DFT results

interstitial H near the interface of SiO₂ on Si₀.₅Ge₀.₅(001) strained to Si, in Si₀.₅Ge₀.₅, 2.1 Å from interface 1, bonds to 2 Si in charge state +1, to 1 Si in charge state -1 / HISS (remark: one site in one model; its depth differs with its charge; the same calculation in HSE06 missed its lab check) / transition level above valence band of Si0.5Ge0.5 (+1/-1) 0.52 eV